formula; space group; case; theory; remark; axial ⁹¹Zr hyperfine coupling b (A∥ = a + 2b) [MHz]
monoclinic ZrO2; P2_1/c; Sr_Zr–Nb_Zr complex, charge -2, spin 1/2, about C1 symmetry, nucleus: Zr with 7 O at 1.99 to 2.31 Å, 3.92 Å from the atom with the most spin; PBEsol on HSE06 geometries; "hardly checked against measurements for such a metal; the isotropic part lacks core polarization"; 1.47